Computed values

DD-PBE0 on HSE06 geometries predicts that Sr on Hf's site next to Ta on Hf's site in monoclinic HfO2 (P21/c) (charge -2, spin 1/2, about C1 symmetry, nucleus: Hf with 7 O at 2.07 to 2.26 Å, 3.41 Å from the atom with the most spin) (remark: hardly checked against measurements for such a metal; the isotropic part lacks core polarization) has a ¹⁷⁷Hf Fermi contact hyperfine interaction of 8.34 MHz and a ¹⁷⁷Hf anisotropic hyperfine parameter b (A∥ = a + 2b) of 0.30 MHz.